## ordered Hf0.5Zr0.5O2 (Pc), H interstitial next to Hf-site Ga, polar orthorhombic phase, Hf and Zr in alternate (001) planes, charge +1, spin 1/2, about C1 symmetry, nucleus: Zr with 7 O at 2.04 to 2.28 Å, 2.14 Å from the atom with the most spin
r2SCAN on HSE06 geometries results
remark: a lower, rearranged state exists
net spin on the atom (in its Voronoi cell): -0.008 electrons

## capacitor stack at 0 V (film: wurtzite Al0.86Sc0.14N (0001), both electrodes: Mo-terminated MoN (0001)), 8 cation layers thick, ordered alloy with zigzag minority-cation chains, NiAs-type MoN strained to match the film, abrupt interfaces, single domain
spin-polarized r2SCAN+rVV10 on geometries relaxed without spin results
remark: the same calculation in r2SCAN+rVV10 missed its lab check; includes any change in the interface's bonding
change in the electron barrier on polarization switching (pointing away from the electrode minus toward it): -0.60 eV

## B-Nb2O5, Nb-site Co
r2SCAN with HSE06 band edges results
remark: a charge may not be stable; this method missed its lab check on levels
zero phonon line (electron capture at charge -1): 2.29 eV
relaxation energy (electron capture at charge -1): 0.87 eV
mean phonon energy (electron capture at charge -1): 69 meV
lower bound on the Huang Rhys factor (electron capture at charge -1): 12.7
classical barrier to nonradiative capture (electron capture at charge -1): 0.57 eV
emission width at 300 K (electron capture at charge -1): 0.62 eV

## a-GaZnO (Ga:Zn = 1:2), O atom (bonded to 1 Ga and 3 Zn; 3.33 Å from the defect) at interstitial H (charge +1; as a hydroxyl; nearest metals Ga at 2.2 Å, Ga at 2.4 Å, Zn at 2.5 Å, Zn at 2.7 Å and Zn at 2.9 Å)
r2SCAN results
remark: such values missed their lab check; a learned potential made the glass
quadrupole coupling C_Q of ¹⁷O: -2.95 MHz
field-gradient asymmetry η: 0.36

## splitting of surface-bound SiHCl3 into adsorbed SiHCl2 and one chlorine adatom on the silicon-terminated (112) face of tetragonal MoSi2 precovered with 14.5 fluorine atoms per square nanometer, surface cell area 1.24 nm²
harmonic transition-state theory on RPBE//rev-vdW-DF2 results
remark: the surface itself rearranges; the layer rearranges into a higher form than its reference, and a lower one may exist; an adsorbed state may be short-lived; the layer has a lower arrangement that the search missed; may include a further rebuilding of the surface
log10 of the backward rate constant in s⁻¹ (300 °C, per site at unit coverages): -9.6

## tetragonal ZrSiO4 (I41/amd), H interstitial next to Si-site Al, charge 0, C1 symmetry, local vibrational mode: the highest of 4, mainly a stretch of O-H
HSE06 at r2SCAN's lattice results
remark: rough, as the stretch pulls hard on its neighbours
harmonic wavenumber: 3459 cm-1

## O2 on GaN(10-10) with every surface Ga bonded to one F and every surface N bonded to one H, adsorbed as the whole molecule, 1.01 per square nanometre
rev-vdW-DF2//r2SCAN+rVV10 results
remark: not checked against measurements; at best metastable, as a reacted form is lower in r2SCAN+rVV10
adsorption energy (negative if bound): -0.14 eV

## In-Ga-Zn oxide (amorphous, 4:1:1 metal atomic ratio), In atom (bonded to 6 O; 3.94 Å from the defect) at interstitial H (charge -1; as H on metal; nearest metals Ga at 1.6 Å, In at 2.8 Å, In at 3.1 Å, In at 3.3 Å and Ga at 3.3 Å)
r2SCAN results
remark: not checked against measurements; a learned potential made the glass; usually not the lowest form at this charge; without the cell's charged background, about 0.2 eV higher per unit of positive charge; with the core hole its sign may differ
initial-state In 1s binding-energy shift (relative to its element's mean in the defect-free film): 0.26 eV
initial-state In 1s binding-energy shift (relative to the same atom without the defect): -0.22 eV

## monoclinic ZrO2 (P21/c), Si on Zr's site next to Ti on Zr's site, charge -1, spin 1/2, about C1 symmetry, nucleus: O with 1 Ti at 2.01 Å and 2 Zr at 2.08 to 2.12 Å, 2.01 Å from the atom with the most spin
DD-PBE0 on HSE06 geometries results
isotropic ¹⁷O hyperfine coupling a: 4.22 MHz
axial ¹⁷O hyperfine coupling b (A∥ = a + 2b): -2.17 MHz
quadrupole coupling eQVzz/h of ¹⁷O: -1.14 MHz
net spin on the atom (in its Voronoi cell): 0.011 electrons

## gaseous Si(NHSiMe3), name: (trimethylsilylamido)silicon
G0W0@ωB97X-D3(BJ)//ωB97X-D3(BJ) results
remark: not checked against measurements
binding energy of occupied level 1 (counted from the highest, with levels of like energy grouped): 6.7 eV
binding energy of occupied level 2 (counted from the highest, with levels of like energy grouped): 10.0 eV
binding energy of occupied level 3 (counted from the highest, with levels of like energy grouped): 10.2 eV
binding energy of occupied level 4 (counted from the highest, with levels of like energy grouped): 10.6 eV
binding energy of occupied level 5 (counted from the highest, with levels of like energy grouped): 11.2 eV
binding energy of occupied level 6 (counted from the highest, with levels of like energy grouped): 11.7 eV

## wurtzite GaN with Li on 12.5% of the cation sites and P on 12.5% of the cation sites, stress-free, one quasi-random Ga36Li6P6N48 cell
HSE06 on r2SCAN+rVV10 geometries results
remark: this method missed its lab check
theoretical band gap (counting any defect levels): 2.31 eV

## a-InZnO (In:Zn = 1:1), H atom (neighbours Zn at 1.61 Å (which has 3 O), Zn at 1.66 Å (2 O); nearest O at 2.77 and 2.81 Å) at an O vacancy holding one H (charge 0; as H on metal; the missing O was bonded to 1 In and 2 Zn; nearest metals Zn at 1.8 Å, Zn at 1.9 Å, In at 2.7 Å, Zn at 3.2 Å and Zn at 3.7 Å)
LAK on r2SCAN geometries results
remark: not checked against measurements; a learned potential made the glass; this form is never the stable one in HSE06
isotropic ¹H hyperfine coupling: 32 MHz
principal ¹H hyperfine value (smallest in size): 30.2 MHz
principal ¹H hyperfine value (middle in size): 30.8 MHz
principal ¹H hyperfine value (largest in size): 35.1 MHz

## wet-etch step cleaving the Ge-H bond of GeH2(SiH3)-H (SiGe cluster model) with F⁻ and NH4⁺ in water, direct reaction with 1 M pre-associated etchant without forming an adduct, 3 extra explicit solvent waters
ωB97M-V/SMD//B3LYP-D4 results
remark: this method missed its lab check
Gibbs energy of the reactant complex relative to the separated reactants (25 °C): 33.0 kJ/mol
Gibbs energy of the transition state relative to the separated reactants (Ge-F forms, Ge-H breaks and H transfer, 25 °C): 144.3 kJ/mol
Gibbs energy of the product complex relative to the separated reactants (25 °C): 44.1 kJ/mol

## Si2N2O (Cmc21), interstitial Sb, in the lowest form on its migration path
PBEsol results
remark: a rival form or path lies close; not checked against measurements
relaxation volume (charge -1, Fermi level at the valence band top): 20.2 Å³
relaxation volume (charge -1, Fermi level at the conduction band bottom): 9.8 Å³

## Be-Si codoped zincblende AlN with 16.7% and 16.7% of the cations replaced, respectively, cell and ions relaxed to zero stress, single Al32Be8Si8N48 SQS cell
r2SCAN+rVV10 results
mean Bader charge of Al: 2.49 e
mean Bader charge of Si: 3.15 e
mean Bader charge of Be: 1.73 e
mean Bader charge of N: -2.48 e

## a-GaZnO (Ga:Zn = 1:1), Ga atom (neighbours O at 1.83, 1.89 and 1.90 Å; H at 1.62 Å; nearest metal Zn at 2.85 Å; 1.62 Å from the defect) at an O vacancy holding one H (charge +1; as H on metal; the missing O was bonded to 2 Ga and 2 Zn; nearest metals Ga at 1.8 Å, Ga at 2.1 Å, Zn at 2.4 Å, Zn at 2.4 Å and Zn at 3.5 Å)
LAK ΔSCF on r2SCAN geometries results
remark: not checked against measurements; a learned potential made the glass; without the cell's charged background, about 0.2 eV higher per unit of positive charge
core-level Ga 2p binding-energy shift (relative to its element's mean in the defect-free film): 0.22 eV